crystal & space group & system & theory & result \\
\hline
CuAgC8As6 & Cm & - & rev-vdW-DF2 & formation energy 0.7 eV per atom \\
FeIr$_{3}$ & Cmcm & +1% biaxial strain in the (001) plane & GGA-PBEsol & net magnetic moment 0.0 μB per atom \\